When an added Pd atom in a-HfO2 (E_F halfway between the valence and conduction band edges) is calculated with DD-PBE0 on r2SCAN geometries (remark: not checked against measurements; a learned potential made the glass), the most stable charge state is 0.00 e.